1. alpha-SnO (space group P4/nmm), vacancy of O next to interstitial H, charge +1, Cs but nearly D2d symmetry: RPBE at r²SCAN's lattice (remark: the H fills the vacancy) average H–Sn bond length (3 bonds of the defect H, 72-site supercell, single k-point) 2.359 Å